Measurements on CoSi2 (Fm-3m) find a work function of 4.4 eV (approximate mid-value of reported values). The (110) face of fluorite-type CoSi₂ (thickness t = 9.4 Å) was studied in LDA, where its workfunction equals 5.13 eV.

Within PBEsol, the (001) face of CrSi₆Ta₂ [C222, No. 21] (thickness t = 19.4 Å) (remark: doubtful) is found to have a workfunction of 3.92 eV.

The (0001) face of ReW₄ [R3̄m, No. 166] (thickness t = 13.6 Å) was studied in PBE, where its workfunction equals 3.99 eV.

The (100) face of SbTeTh [P4/nmm, No. 129] (thickness t = 4.4 Å) was studied in r²SCAN, where its workfunction equals 4.51 eV.

A (101)-oriented film of FeNi (≈8-Å-thick layer) was studied in PBE, where its workfunction equals 4.86 eV.

The (110) surface of CuSe2 [Pnnm] (7.9 Å film) was studied in PBEsol, where its workfunction equals 5.16 eV.

The (010) face of NbO₄Ti [Cmmm, No. 65] (thickness t = 3.4 Å) was studied in PBE, where its workfunction equals 5.24 eV.

Within r²SCAN+SOC, the (100) face of ordered Hf₀.₅Ti₀.₅B [Pmn2₁, No. 31] (thickness t = 9.4 Å) is found to have a workfunction of 3.70 eV.

Experimentally, O2V (P21/c) has a work function of 4.81 eV. The (100) face of rutile O₂V [P4₂/mnm, No. 136] (thickness t = 4.6 Å) was studied in PBE, where its workfunction equals 5.52 eV.

The (100) surface of TaSiAs [P4/nmm] (8.7 Å film) was studied in LDA, where its workfunction equals 4.82 eV.

Within PBEsol, the (110) face of B2 CoFe (thickness t = 9.9 Å) is found to have a workfunction of 5.01 eV.

Within PBE, a (110)-oriented film of CoGa (approximately 12 Å thick, with Hf on the outermost Ga sites) is found to have a workfunction of 4.16 eV.

Within PBE, the (010) face of RhSi [P2₁/c, No. 14] (thickness t = 4.6 Å) is found to have a workfunction of 4.77 eV.

A (0001)-oriented film of Cu₃Sn (≈8-Å-thick layer) was studied in HSEsol (remark: doubtful: this k-mesh is coarse for a metal), where its workfunction equals 4.73 eV.

Within PBEsol, a (001) film of CoCu2 (about 11 Å thick, with Ru for the outermost Cu) is found to have a workfunction of 5.35 eV.

Within r²SCAN+rVV10, the (010) surface of HfWO4 [Cmmm] (13.9 Å film) is found to have a workfunction of 3.26 eV.